First-principles data

| formula | system | theory | remark | E^f (q = +1), H-passivated site as reference [eV] | E^f (q = -1), H-passivated site as reference [eV] |
|---|---|---|---|---|---|
| (Si2Ga)≡N• dangling bond near the Si3N4/polar Al0.25Ga0.75N interfaces | 1.3 Å into the amorphous Si3N4 from interface 1, the metal face, (0001), of Al0.25Ga0.75N against Si3N4, Fermi level at the VBM of Al0.25Ga0.75N, against H2 molecules | HISS | one site in one model; not checked against measurements | 0.88 | 3.98 |